First-principles data

Compound; Space group; System; Theory; Formation energy of a close antisite pair [eV]
tetragonal Cr3 Ge1 N1; P-421m, no. 113; Cr/Ge site exchange, charge: 0; r2SCAN; 2.98